Calculated properties

Q: What does DSH give for Vac_In⁰ in Ag2In2GeO6 in C2/m (33-atom cell)?
A: The calculated maximum gap around the Fermi energy is 1.082 eV, the M_tot per cell is 3 μ_B and the largest local spin magnetic moment μ_spin is 0.749 μ_B.